r2SCAN run on chromium mononitride (CrN) [No. 59] finished: magnetic moment per atom = 0.0 μ_B/atom
r2SCAN+U+rVV10 run on α-molybdenum trichloride finished: magnetic moment per atom = 0.0 μ_B/atom
r2SCAN+U+rVV10 run on Cr₂MoO₈ [No. 35] finished: magnetic moment per atom = 0.0 μ_B/atom
r2SCAN run on Y₈FeAg₂ [No. 12] finished: magnetic moment per atom = 0.0 μ_B/atom
r2SCAN run on Ti₆Rh₅Pd [No. 71] finished: magnetic moment per atom = 0.0 μ_B/atom
r2SCAN+rVV10 run on Yb(IO3)3·2H2O [P-1] finished: magnetic moment per atom = 0.1 μ_B/atom
r2SCAN run on Sc4Mg3Ag [P4/mmm] finished: magnetic moment per atom = 0.0 μ_B/atom
r2SCAN+rVV10 run on Rb₂Cu₂NpTe₄ [No. 12] finished: magnetic moment per atom = 0.0 μ_B/atom
r2SCAN run on CaLa₅In₄ [No. 123] finished: magnetic moment per atom = 0.0 μ_B/atom
r2SCAN run on VCr2Ge [P42/mmc] finished: magnetic moment per atom = 0.0 μ_B/atom
r2SCAN run on Ce₂PuZrN₄ [No. 10] finished: magnetic moment per atom = 0.0 μ_B/atom
r2SCAN run on NpP₂IO₈ [No. 2] finished: magnetic moment per atom = 0.1 μ_B/atom
r2SCAN run on Y2Si [P-62m] finished: magnetic moment per atom = 0.7 μ_B/atom
r2SCAN+rVV10 run on Tl₃CrPu₂Se₆ [No. 12] finished: magnetic moment per atom = 1.1 μ_B/atom
r2SCAN run on NiRh₂Se₄ [No. 12] finished: magnetic moment per atom = 0.0 μ_B/atom
r2SCAN+U run on Ba2CoO4 [P21/c] finished: magnetic moment per atom = 0.0 μ_B/atom
r2SCAN run on TaCrMn₄ [No. 216] finished: magnetic moment per atom = 0.0 μ_B/atom
r2SCAN+U run on manganese chromate (MnCrO₄) [No. 13] finished: magnetic moment per atom = 0.8 μ_B/atom; vs experimental value: Mn0.5Cr0.5O2 (alloy, orthorhombically distorted rutile, CaCl2 type, Pnnm): saturation moment per atom = 0.107 μB
r2SCAN+rVV10 run on Cs₃BaCe₂S₆ [No. 12] finished: magnetic moment per atom = 0.1 μ_B/atom
r2SCAN run on CaMnZnP [No. 129] finished: magnetic moment per atom = 0.0 μ_B/atom
r2SCAN+rVV10 run on K₃Pb₂NpS₆ [No. 12] finished: magnetic moment per atom = 0.0 μ_B/atom
r2SCAN+U run on Eu₃FeO₆ [No. 36] finished: magnetic moment per atom = 1.3 μ_B/atom
r2SCAN+U run on szmikite (MnSO₄·H₂O) finished: magnetic moment per atom = 0.0 μ_B/atom
r2SCAN run on Zr₂FeH₅ [No. 130] finished: magnetic moment per atom = 0.0 μ_B/atom
r2SCAN+U run on Na₅Ce₂F₁₂ [No. 12] finished: magnetic moment per atom = 0.1 μ_B/atom
r2SCAN run on SrPa₂PuO₈ [No. 119] finished: magnetic moment per atom = 0.3 μ_B/atom
r2SCAN run on VPd6Cd [P4/mmm] finished: magnetic moment per atom = 0.0 μ_B/atom
r2SCAN+U run on BiFeO4 [I41md] finished: magnetic moment per atom = 0.0 μ_B/atom
r2SCAN+U+rVV10 run on MnIn₂Br₆Cl₂ [No. 12] finished: magnetic moment per atom = 0.0 μ_B/atom
r2SCAN run on K₄Cu₃(HAsO₄)₂(AsO₄)₂ [No. 14] finished: magnetic moment per atom = 0.0 μ_B/atom
r2SCAN+U+rVV10 run on Cs₂CrCl₆ [No. 186] finished: magnetic moment per atom = 0.2 μ_B/atom
r2SCAN+U run on PbCrPuO₆ [No. 163] finished: magnetic moment per atom = 0.4 μ_B/atom